Calculated properties

* monoclinic NiV2Se6 [C2/m], Sn(V) center, 1 in 6: DFT (LDA) (remark: doubtful: it includes the strain energy of another functional's geometry) substitution energy 2.84 eV